Si-decorated Σ7 twist boundary on (111) in face-centered cubic Cu, substituting for Cu, 0.86 solute atoms per nm² | r2SCAN meta-GGA (remark: the solute changed the boundary's structure) | nearest-neighbour Si–Cu spacing (minimum) 2.43 Å | Bader charge of the Si solute 0.10 e | normal expansion relative to the clean grain boundary 0.00 Å